Simulation summary

Within HSE06 hybrid DFT, a (11-20)-oriented ordered AlP0.25As0.25Sb0.5 surface [P3m1, No. 156] (slab thickness = 6.2 Å) is found to have a theoretical smallest valence-to-conduction band gap at the same k-point of 1.293 eV.